Computed values

When TeZn (F-43m, No. 216) (stretched along [100], otherwise unconstrained) is calculated with DFT-r2SCAN, the distance between the Zn-Te neighbours that the load stretches most (at 12.5% tensile strain) is 2.702 Å, the distance between the Zn-Te neighbours that the load stretches most (at 15% tensile strain) is 2.718 Å, the distance between the Zn-Te neighbours that the load stretches most (at 17.5% tensile strain) is 2.736 Å, the distance between the Zn-Te neighbours that the load stretches most (at 20% tensile strain) is 2.754 Å, the distance between the Zn-Te neighbours that the load stretches most (at 22.5% tensile strain) is 2.774 Å and the distance between the Zn-Te neighbours that the load stretches most (at 25% tensile strain) is 2.795 Å.